Simulation summary

At the LAK on r²SCAN geometries level, an In atom (bonded to 6 O at 2.07 to 2.37 Å) in amorphous In-Zn mixed oxide with a molar In-to-Zn ratio of 1:3 (quenched structure 6, no defects) (remark: such values missed their lab check, which had only other elements; a learned potential made the glass) shows a ¹¹⁵In NMR quadrupolar coupling parameter C_Q of -228 MHz.
According to DD-PBE0 on HSE06 geometries, Hf on Al's site next to Si on Al's site in θ-Al2O3 in C2/m (charge +1, spin 1/2, on the Al site with 4 O at a mean 1.77 Å and the Al site with 6 O at a mean 1.93 Å, about Cs symmetry, nucleus: Hf with 6 O at 2.03 to 2.25 Å, part of the defect and with the most spin) (remark: this charge is never the stable one) has an integrated spin magnetization in the atom's Voronoi volume of 0.442 electrons.
At the r²SCAN on HSE06 geometries level, N on O's site next to a vacancy of Mg in MgO in Fm-3m (charge 0, spin 1/2, about Cs symmetry, nucleus: O with 6 Mg at 1.96 to 2.16 Å, 3.24 Å from the atom with the most spin) (remark: this charge is never the stable one) shows a quadrupolar coupling constant χ of oxygen-17 of -0.53 MHz and an integrated spin magnetization in the atom's Voronoi volume of 0.013 electrons.
At the B3LYP-D4/C-PCM level, the fifth transition state in the aqueous cleavage of the Si-N bond of Si(NH2)2(OH)-N(SiH3)2 (a cluster model of silicon nitride) by H3PO4 with H3O⁺ (3 further explicit waters, etchant at 1 mol/L, its parts already together, associative path; at this point: Si-N breaks) shows a d(Si–N) for the bond to the leaving group of 2.814 Å and a magnitude of the imaginary vibrational frequency of 69 cm⁻¹.
At the r²SCAN + transition-state theory level, interstitial hydrogen in amorphous indium gallium zinc oxide (In:Ga:Zn = 1:2:1) (171-atom model no. 8) (remark: a learned potential made the glass; the activation energy is too high, to judge by measurements) shows an activation energy E_a for diffusion of the defect with charge +1 between 100 and 400 °C of 1.39 eV and a log₁₀(D₀ / cm² s⁻¹) for charge state +1, 100–400 °C of -1.2.
At the transition-state theory with Eckart tunneling on r²SCAN-D4//ωB97X-D3(BJ) level, SiClI₃ + HI → SiI₄ + HCl (gas-phase protonolysis) (remark: the same calculation in ωB97M-V missed its lab check on rates) shows a log10 of the high-pressure-limit rate constant (cm³ molecule⁻¹ s⁻¹) at 100 °C of -36.4, a log10 of the high-pressure-limit rate constant (cm³ molecule⁻¹ s⁻¹) at 200 °C of -31.5, a log10 of the high-pressure-limit rate constant (cm³ molecule⁻¹ s⁻¹) at 300 °C of -28.4 and a log10 of the high-pressure-limit rate constant (cm³ molecule⁻¹ s⁻¹) at 400 °C of -26.1.
According to HSE06 ΔSCF on r²SCAN+rVV10 geometries, an O atom (in C5H7O2; bonded to C, and to Hf of the surface) of reacted acetylacetone (enol) (split into C5H7O2 (on Hf) and H (on O)) on (1̄11)-oriented monoclinic HfO₂ with a hydroxylated surface holding 2.3 terminal OH, 2.3 bridged OH and 2.3 H₂O per square nanometre (areal coverage of 0.76 per square nanometer) (remark: its lab check passed, but had no case like this; other products may be lower) has an O 1s BE (vs. E_vac of the adsorbate-free surface, one-point calibration to experiment) of 536.33 eV and a ΔBE(O 1s) vs. the substrate peak of 1.61 eV.
At the binary-encounter-Bethe (BEB) theory on G0W0 levels//ωB97X-D3(BJ) level, gaseous BH(CO) (name: carbonylhydridoboron) (remark: this method missed its lab check) shows a maximum total ionisation cross section by electron impact of 5.42 Å².
At the r²SCAN ΔSCF on HSE06 geometries level, an Al atom (bonded to 4 O at 1.71 to 1.86 Å; 1.9 Å from the defect's centre; 0.4 Å into the amorphous InGa3Zn2O8 from the interface) at N on O's site with added H (charge +6; 1.6 Å into the amorphous InGa3Zn2O8 from the interface) in a stack of amorphous Al₂O₃ on an amorphous InGa₃Zn₂O₈ substrate (remark: atoms' shifts narrowly missed their lab check; one small model of the interface; includes a wider rearrangement of the stack; an unsure alignment; a final state kept from drawing electrons into an empty level; the frozen core made Al's shifts 12% off in test molecules; includes this model's interface dipole) shows an Al 2p chemical shift from the average binding energy in the bulk-like region of the amorphous Al₂O₃ in the absence of the defect of 1.33 eV.
At the harmonic transition-state theory on r²SCAN+rVV10//rev-vdW-DF2 level, the reaction Ru(EtCp)2* + O* → Ru(cyclo[C(CHCH3)CHCHCHCH])(EtCp)* + OH* on Ru(10-11) (remark: the same calculation in rev-vdW-DF2 missed its lab check on barriers; an adsorbate's ring lies on the surface, and has nearly left its metal; a lower path, on which other bonds change too, may exist; the barrier may be too low, as DFT didn't follow the whole path) shows a log10 k_b (s⁻¹ per site, unit coverages) at 300 °C of -22.4.
At the harmonic transition-state theory on RPBE//rev-vdW-DF2 level, the dissociation of adsorbed CH₃CH₂OH into adsorbed CH₂CH₂OH and H on CO-precovered Ir(111) (7.8 CO per nm²) (in-plane cell area 1.03 nm²) (remark: the layer rearranges into a higher form than its reference, and a lower one may exist; the barrier may be too high, as the path starts above the reactants' lowest state) shows a log10 k_b (s⁻¹ per site, unit coverages) at 300 °C of 7.3.
At the rev-vdW-DF2 level, substrate-free 1L 2H-MoS₂ with one Re adatom (remark: the same atoms are lower as another defect; such values missed their lab check) shows a charge-state transition level (+2/+1) referenced to the VBM of -0.78 eV, a charge-state transition level (+2/+1) under the CBM of 2.51 eV, a (+2/+1) transition level referenced to vacuum of -6.94 eV, a charge-state transition level (+1/0) referenced to the VBM of 0.55 eV, a charge-state transition level (+1/0) under the CBM of 1.17 eV and a (+1/0) transition level referenced to vacuum of -5.61 eV.